{"formula": "trigonal AlGeSe3", "sg": "P-31m, trigonal", "xc": "an optimally tuned hybrid with spin-orbit coupling", "theoretical E_gap [eV]": 2.5}
{"formula": "orthorhombic Tc3Fe13", "sg": "Amm2, orthorhombic", "case": "(011) facet", "xc": "r2SCAN meta-GGA", "surface energy [J m⁻²]": 2.7}